{"formula": "TiSi", "sg": "Pnma", "case": "In migration by the interstitial mechanism, axes b < c < a", "xc": "r2SCAN meta-GGA", "m_In at the TS [Bohr magnetons]": 0, "V_rel (saddle point) [Å3]": 33.3, "minimum In-Si distance at the transition state [angstrom]": 2.55, "minimum In-Ti distance at the transition state [angstrom]": 2.62}